DFT results

compound  symmetry  case  method  remark  result
rhombohedral AlGaSb2  R3m  (11-20)-oriented surface, d_slab = 6.5 Å  DFT-PBEsol  doubtful  work function 4.8 eV
orthorhombic AgW2  Fmmm  (010)-oriented surface, d_slab = 4.4 Å  DFT-PBE  -  surface energy 1.8 J/m²
orthorhombic CdZn3  Imm2  -  DFT-PBEsol  -  volume 16 Å³ per atom
trigonal Hf3CN2  P-3m1  (10-10)-oriented surface, d_slab = 8.4 Å  DFT-PBE  -  mean distance to the nearest neighbour 2.142 Å; distance between the film's outermost nuclei 7.100 Å; shortest distance between two atoms 2.022 Å